We ran HSE on Mg in place of Ge or Si at the interface of Ge on Si(110) (1.59×10¹⁴ per cm²) and found that its energy difference ΔE for Si-site substitution in bulk-like Si, measured from the main interface site is 1.02 eV, its E_rel (substitutional, Ge atomic layer 2, main interface site = 0) is 0.00 eV and its energy difference ΔE for Ge-site substitution in bulk-like Ge, measured from the main interface site is -0.07 eV.
We ran HSE on the Si0.5Ge0.5/Si(001) heterostructure with an interfacial Ge or Si atom replaced by C (1.69×10¹⁴/cm²) (remark: the alloy is an ordered stand-in) and found that its energy difference ΔE for Si-site substitution in bulk-like Si, measured from the main interface site is 0.04 eV, its solute energy relative to the main interface site (Si site, third atomic layer on the Si side) is 0.00 eV, its E_rel (substitutional, Si atomic layer 2, main interface site = 0) is 0.00 eV and its energy change on moving the impurity from the main interface site to the Ge site in the bulk of Si0.5Ge0.5 is 0.20 eV.
When interfacial indium impurity on silicon lattice sites, TiSi(001) on Si(111) (1.95×10¹⁴/cm²) is calculated with HSE (remark: a nearly equal site gives another shift; the contact is strongly strained; an idealized interface; the same calculation in r2SCAN failed its lab check), the energy difference ΔE for Si-site substitution in bulk-like Si, measured from the main interface site is 1.03 eV, the solute energy relative to the main interface site (Si site, third atomic layer on the Si side) is 0.61 eV, the E_rel (substitutional, Si atomic layer 2, main interface site = 0) is 0.00 eV, the energy on the substitutional site in the first atomic layer of Si relative to the main interface site is 0.14 eV and the energy change on moving the impurity from the main interface site to the Si site in the bulk of TiSi is 1.00 eV.
When In in place of Si at the interface of SiO2 on Si(111), graded model (1.95×10¹⁴ per cm²) is calculated with r²SCAN (remark: energies inside the insulator are largely the cost of charging the slab; an idealized interface; this method failed its lab check), the energy difference ΔE for Si-site substitution in bulk-like Si, measured from the main interface site is 0.09 eV, the substitutional dopant energy in the sixth silicon atomic layer from the interface, referenced to the primary interface site is 0.09 eV, the solute energy relative to the main interface site (Si site, third atomic layer on the Si side) is 0.00 eV, the energy on the substitutional site in the first atomic layer of Si relative to the main interface site is 0.41 eV, the E_rel (substitutional, Si atomic layer 2, main interface site = 0) is 0.23 eV and the energy change on moving the impurity from the main interface site to the Si site in the bulk of SiO2 is 5.42 eV.